La2Pd2Te (P4/mbm) was studied in mBEEF (remark: doubtful: it includes the strain energy of another functional's geometry), where its E<sub>f</sub> equals -1.16 eV atom⁻¹.
Fr<sub>2</sub>As<sub>3</sub> (Fmmm) was studied in hybrid DFT (HSE06), where its E<sub>f</sub> equals -0.45 eV atom⁻¹.
Sc<sub>4</sub>FeAl<sub>3</sub> (P4/mmm) was studied in hybrid DFT (HSE06) (remark: doubtful: it includes the strain energy of another functional's geometry), where its E<sub>f</sub> equals -0.34 eV atom⁻¹.
Hf2TaRh3Zn6 (Cmm2) was studied in DFT (LDA) (remark: doubtful: it includes the strain energy of another functional's geometry), where its E<sub>f</sub> equals -0.35 eV atom⁻¹.
Ni<sub>2</sub>Cu<sub>3</sub>Al<sub>2</sub>In<sub>3</sub> (Cm) was studied in mBEEF (remark: doubtful: it includes the strain energy of another functional's geometry), where its E<sub>f</sub> equals -0.23 eV atom⁻¹.
Within DFT (r2SCAN), Mg<sub>2</sub>YAs<sub>2</sub> (P-3m1) is found to have an E<sub>f</sub> of -1.04 eV atom⁻¹.
W<sub>4</sub>TeS<sub>7</sub> (Pm) was studied in HSE06+D3(BJ), where its E<sub>f</sub> equals -0.73 eV atom⁻¹.
CoCu (R3m) was studied in PET-OMat-S (machine-learned potential), where its E<sub>f</sub> equals 0.10 eV atom⁻¹.
Within hybrid DFT (HSE06), La3InGe (Fmmm) (remark: doubtful: it includes the strain energy of another functional's geometry) is found to have an E<sub>f</sub> of -0.67 eV atom⁻¹.
ZrTaW<sub>2</sub>C<sub>4</sub> (P2<sub>1</sub>/m) was studied in SevenNet-0 (machine-learned potential), where its E<sub>f</sub> equals -0.37 eV atom⁻¹.
Within DFT (r2SCAN), La<sub>5</sub>AgIn<sub>4</sub> (P4/mmm) is found to have an E<sub>f</sub> of -0.57 eV atom⁻¹.
Pt<sub>6</sub>Al<sub>3</sub>In<sub>5</sub>Si (R3) was studied in DFT (LDA) (remark: doubtful: it includes the strain energy of another functional's geometry), where its E<sub>f</sub> equals -0.61 eV atom⁻¹.
Within DFT-PBEsol, Cd<sub>2</sub>HgSe<sub>2</sub>Te (P3m1) is found to have an E<sub>f</sub> of -0.40 eV atom⁻¹.
Be2Sn2PAs3 (C2) was studied in r2SCAN+rVV10+SOC (remark: doubtful: it includes the strain energy of another functional's geometry), where its E<sub>f</sub> equals -0.26 eV atom⁻¹.
La2Zn3Ag5 (C2) was studied in DFT-PBEsol, where its E<sub>f</sub> equals -0.19 eV atom⁻¹.
Within r2SCAN+D3(BJ), MoReS<sub>2</sub>Te<sub>2</sub> (Cm) is found to have an E<sub>f</sub> of -0.45 eV atom⁻¹.
Sn<sub>4</sub>Sb<sub>3</sub>AsS<sub>2</sub>Te<sub>8</sub> (Cm) was studied in DFT (LDA) (remark: doubtful: it includes the strain energy of another functional's geometry), where its E<sub>f</sub> equals -0.23 eV atom⁻¹.
Within PET-OMat-S (machine-learned potential), HfCuSiAs (P4/nmm) is found to have an E<sub>f</sub> of -0.52 eV atom⁻¹.
Au<sub>2</sub>In<sub>2</sub>Bi (Cmc2<sub>1</sub>) was studied in DFT (r2SCAN), where its E<sub>f</sub> equals -0.14 eV atom⁻¹.
Mo2WPt6Ni3 (Cmmm) was studied in DFT (r2SCAN), where its E<sub>f</sub> equals -0.21 eV atom⁻¹.
TlHClBr (Cm) was studied in DFT (r2SCAN) (remark: doubtful: it includes the strain energy of another functional's geometry), where its E<sub>f</sub> equals -0.77 eV atom⁻¹.
Ba<sub>6</sub>Ni<sub>2</sub>S<sub>7</sub>O (C2) was studied in DFT-PBEsol, where its E<sub>f</sub> equals -1.67 eV atom⁻¹.
Within rMS-RPBEl, TiRuP (P-62m) (remark: doubtful: it includes the strain energy of another functional's geometry) is found to have an E<sub>f</sub> of -1.04 eV atom⁻¹.
Within DFT (r2SCAN), Mg<sub>2</sub>CdHgSe<sub>4</sub> (I-4) is found to have an E<sub>f</sub> of -0.98 eV atom⁻¹.
Within DFT (LDA), Y<sub>3</sub>IrNi<sub>2</sub>Al<sub>3</sub> (P-62m) (remark: doubtful: it includes the strain energy of another functional's geometry) is found to have an E<sub>f</sub> of -0.68 eV atom⁻¹.
Within WC, Ti2PtSi2 (P4/mbm) (remark: doubtful: it includes the strain energy of another functional's geometry) is found to have an E<sub>f</sub> of -0.95 eV atom⁻¹.
Sc<sub>2</sub>Ru<sub>3</sub>In (Cmmm) was studied in MS-B86bl (remark: doubtful: it includes the strain energy of another functional's geometry), where its E<sub>f</sub> equals -0.33 eV atom⁻¹.
HgZn<sub>4</sub>STe<sub>4</sub> (R3m) was studied in hybrid DFT (HSE06), where its E<sub>f</sub> equals -0.55 eV atom⁻¹.
An ultrathin sheet of SnTe (Pnma) (1L) was studied in vdW-DF2, where its E<sub>f</sub> equals -0.20 eV atom⁻¹.
Au3InSb2 (I4/mmm) was studied in DFT-PBEsol, where its E<sub>f</sub> equals -0.08 eV atom⁻¹.
BaMg2Zn2Ge2 (R-3m) was studied in PET-OMat-S (machine-learned potential), where its E<sub>f</sub> equals -0.30 eV atom⁻¹.
K4Li3AgSe4 (I-42m) was studied in vdW-DF, where its E<sub>f</sub> equals -1.26 eV atom⁻¹.